Calculations on the gas-phase silylation Pt(CH2CHCH2)2 + SiH4 → Pt(CH2CHCH2)(SiH3) + CH3CHCH2 with PBE0-D3(BJ)//ωB97X-D3(BJ) (remark: not checked against measurements) yield a reaction enthalpy ΔH_r (298 K) of 54.7 kJ mol⁻¹.

With ωB97M(2)//PBE0-D3(BJ), we obtain for the gas-phase reaction BiPh3 + HF → BiPh2F + C6H6 (remark: not checked against measurements) a ΔrH(298 K) of -58.3 kJ mol⁻¹.

Calculations on the gas-phase reaction ZrCp2Et2 → ZrCp2HEt + C2H4 with r²SCAN-D4//PBE0-D3(BJ) (remark: not checked against measurements) yield a ΔrH(298 K) of 99.5 kJ mol⁻¹.

Calculations on the gas-phase reaction InEtCl2 → InHCl2 + C2H4 with ωB97M-V//PBE0-D3(BJ) (remark: not checked against measurements) yield a ΔrH(298 K) of 111.6 kJ mol⁻¹, a ΔG_r at 298 K and 1 bar of 69 kJ mol⁻¹, a ΔG_r at 500 K and 1 bar of 38 kJ mol⁻¹ and a ΔG_r at 700 K and 1 bar of 7 kJ mol⁻¹.

With ωB97M-V//PBE0-D3(BJ), we obtain for the gas-phase reaction Ga(OEt)3 + HF → GaF(OEt)2 + EtOH (remark: not checked against measurements) a ΔrH(298 K) of -24.5 kJ mol⁻¹, a ΔG_r at 298 K and 1 bar of -35 kJ mol⁻¹, a ΔG_r at 500 K and 1 bar of -45 kJ mol⁻¹ and a ΔG_r at 700 K and 1 bar of -54 kJ mol⁻¹.

With ωB97M-V//ωB97X-D3(BJ), we obtain for the ligand-exchange pathway from WOCl₄ + Al(CH₃)₃ to WO(CH₃)Cl₃ + Al(CH₃)₂Cl in the gas phase (remark: not checked against measurements) a reaction enthalpy ΔH_r (298 K) of -76.2 kJ mol⁻¹, a ΔG of reaction at 100 °C and 1 bar of -81.5 kJ mol⁻¹, a ΔG of reaction at 200 °C and 1 bar of -83.3 kJ mol⁻¹, a ΔG of reaction at 300 °C and 1 bar of -85.1 kJ mol⁻¹ and a ΔG of reaction at 400 °C and 1 bar of -87.0 kJ mol⁻¹.

With rev-vdW-DF2//PBE0-D3(BJ), we obtain for the gas-phase reaction cyclo[CH2CHCHCH2CHCHCHCH] → cyclo[CHCHCHCHCHCHCHCH] + H2 (remark: not checked against measurements) a heat of reaction, ΔH, at 298 K of 80.2 kJ mol⁻¹.

With ωB97M-V//ωB97X-D3(BJ), we obtain for the gas-phase protolysis MoH2Cp2 + HCOOH → MoH2(HCOO)Cp + CpH (remark: this method missed its lab check on transition metals' reaction enthalpies; a ground state's spin is unsure) a reaction enthalpy ΔH_r (298 K) of 143.2 kJ mol⁻¹, a ΔG of reaction at 100 °C and 1 bar of 125.1 kJ mol⁻¹, a ΔG of reaction at 200 °C and 1 bar of 120.4 kJ mol⁻¹, a ΔG of reaction at 300 °C and 1 bar of 115.7 kJ mol⁻¹ and a ΔG of reaction at 400 °C and 1 bar of 111.1 kJ mol⁻¹.

Calculations on the insertion SiH₂I₂(g) + SiCl₂(g) → SiHCl₂SiHI₂(g) with r²SCAN-D4//ωB97X-D3(BJ) yield a reaction enthalpy ΔH_r (298 K) of -157.7 kJ mol⁻¹.

Calculations on the ligand-exchange pathway from WO₂Cl₂ + Si₂H₆ to WH(O)₂Cl + SiH₃SiH₂Cl in the gas phase with ωB97M-V//ωB97X-D3(BJ) (remark: not checked against measurements) yield a reaction enthalpy ΔH_r (298 K) of 36.6 kJ mol⁻¹, a ΔG of reaction at 100 °C and 1 bar of 27.5 kJ mol⁻¹, a ΔG of reaction at 200 °C and 1 bar of 25.2 kJ mol⁻¹, a ΔG of reaction at 300 °C and 1 bar of 23.0 kJ mol⁻¹ and a ΔG of reaction at 400 °C and 1 bar of 20.8 kJ mol⁻¹.

Calculations on the gas-phase silylation Ru(dmpd)2 + SiH4 → Ru(SiH3)(dmpd) + Hdmpd (Hdmpd: 2,4-dimethyl-1,3-pentadiene, dmpd: 2,4-dimethylpentadienyl) with ωB97M-V//ωB97X-D3(BJ) (remark: not checked against measurements) yield a reaction enthalpy ΔH_r (298 K) of 193.0 kJ mol⁻¹, a ΔG of reaction at 100 °C and 1 bar of 154.0 kJ mol⁻¹, a ΔG of reaction at 200 °C and 1 bar of 144.2 kJ mol⁻¹, a ΔG of reaction at 300 °C and 1 bar of 134.6 kJ mol⁻¹ and a ΔG of reaction at 400 °C and 1 bar of 125.1 kJ mol⁻¹.

Calculations on the gas-phase reaction MeCpH → MeCp + H (MeCpH: 1-methylcyclopentadiene) with ωB97M(2)//PBE0-D3(BJ) yield a heat of reaction, ΔH, at 298 K of 338.8 kJ mol⁻¹.